[r2SCAN meta-GGA] tetragonal Ti15AuPb16O48 (#107): density = 7.78 g/cm^3, energy relative to the most stable decomposition products = 28 meV/atom, cohesion energy = 5.59 eV atom⁻¹
[r²SCAN, from the Fermi surface] cubic Laves phase Co2Zr: average plasma frequency = 3.21 eV
[r²SCAN+rVV10] rhombohedral ScKO2 (#166): total magnetic moment per atom = 0.0 Bohr magnetons per atom
[r2SCAN meta-GGA] cubic Fe4MgY (#216): heat of formation = 0.1 eV atom⁻¹